Simulation summary

| Formula | Space group | Case | Method | Remark | Result |
|---|---|---|---|---|---|
| Sr2Ag | I4/mcm | - | HSE12s | - | mean density of states in a window of roughly ±0.2 eV centred on EF 0.751 states/eV per atom |
| RuI3 | P-31m | - | rVV10 | - | mean density of states in a window of roughly ±0.2 eV centred on EF 1.108 states/eV per atom; spin polarization near EF -26.90 %; largest atomic spin magnetic moment 0.512 Bohr magnetons |
| TiVGe | P4/nmm | - | r2SCAN+rVV10 | - | mean density of states in a window of roughly ±0.2 eV centred on EF 0.537 states/eV per atom |
| In4Sn | P4/nbm | (1 0 0) surface plane, 12.9 Å thick film | DFT (LDA) | doubtful | mean density of states in a window of roughly ±0.2 eV centred on EF 0.533 states/eV per atom |
| La3Pt3P2 | - | slab cut parallel to the (001) plane, ca. 8 Å thick, in the ordered crystal's own setting | rMS-RPBEl | - | mean density of states in a window of roughly ±0.2 eV centred on EF 0.628 states/eV per atom |
| Ni3CuAl2 | Cmmm | - | HSE12s | - | mean density of states in a window of roughly ±0.2 eV centred on EF 0.320 states/eV per atom |
| HfCu2 | P6/mmm | (10-11) surface plane, 11.2 Å thick film | HLE17 | - | mean density of states in a window of roughly ±0.2 eV centred on EF 0.724 states/eV per atom |
| Sc3PtGa5 | P-62m | (10-10) surface plane, 22.9 Å thick film | DFT-PBEsol | - | mean density of states in a window of roughly ±0.2 eV centred on EF 0.382 states/eV per atom |
| TaNbN2 | P-62m | (10-10) surface plane, 10.3 Å thick film | DFT-r2SCAN | - | mean density of states in a window of roughly ±0.2 eV centred on EF 0.414 states/eV per atom |
| CaY3 | P63/mmc | (0001) surface plane, 11.4 Å thick film | DFT-r2SCAN | - | mean density of states in a window of roughly ±0.2 eV centred on EF 2.667 states/eV per atom |
| Hf2ZrMo3N6 | P-62m | (10-10) surface plane, 4.4 Å thick film | DFT-r2SCAN | - | mean density of states in a window of roughly ±0.2 eV centred on EF 0.646 states/eV per atom |
| Rh5Cu | C2/m | (1 1 0) surface plane, 6.8 Å thick film | DFT-PBEsol | - | mean density of states in a window of roughly ±0.2 eV centred on EF 1.802 states/eV per atom |